DFT results

When a Zn atom (bonded to 4 O at 1.94 to 2.05 Å) (the higher in coupling of 2 such) in amorphous indium-zinc oxide (1:5 In:Zn) (defect-free, melt-quenched sample 3) is calculated with r²SCAN with semicore states (remark: such values missed their lab check; a learned potential made the glass), the QCC C_Q for Zn-67 is 18.5 MHz.
When a Zn atom (bonded to 4 O; to 3 O without the defect; 3.70 Å from the defect) at an O vacancy holding one H (charge -1; as H on metal; the missing O was bonded to 2 Ga and 1 Zn; nearest metals Ga at 1.8 Å, Ga at 1.9 Å, Ga at 3.1 Å, Ga at 3.1 Å and Zn at 3.3 Å) in amorphous gallium-zinc oxide (2:1 Ga:Zn) is calculated with r²SCAN (remark: such values missed their lab check; a learned potential made the glass; metals trap two of the electrons), the QCC C_Q for Zn-67 is 8.4 MHz and the quadrupolar asymmetry parameter ηQ is 0.71.